{"formula": "ZnCu2SiTeS3", "sg": "Cm", "xc": "r2SCAN", "copper 3d occupation number per atom": 9.8, "normalized first moment of the occupied Cu 3d projected density of states about the VBM [eV]": -2.09, "zinc 3d occupation number per atom": 10, "normalized first moment of the occupied Zn 3d projected density of states about the VBM [eV]": -7.65, "silicon 3p occupation number per atom": 2.3, "tellurium 5s occupation number per atom": 1.8}
{"formula": "Ag5La3", "sg": "Fdd2", "xc": "r2SCAN", "average Bader volume of La [Å^3]": 24.7, "average Bader volume of Ag [Å^3]": 26.4}
{"formula": "Ti5CrRu4", "sg": "P4/mmm", "xc": "r2SCAN", "real permittivity ε′ at 633 nm": 23, "Im(ε) at 633 nm": 35}
{"formula": "HgICl2", "sg": "P-1", "xc": "r²SCAN+rVV10", "energy above the convex hull [meV atom⁻¹]": 68, "cohesive energy E_c [eV per atom]": 1.77, "density ρ [g/cc]": 4.62, "heat of formation with spin-orbit effects included [eV per atom]": -0.563}